Formula, Space group, System, Method, Remark, Only stable charge [e]
α-As2Te3, C2/m, "Ir on As's site, on the 4i site with 6 Te neighbours at a mean 2.87 Å", DD-RSH-CAM, a lower state may be missing; this method missed its lab check, 0.00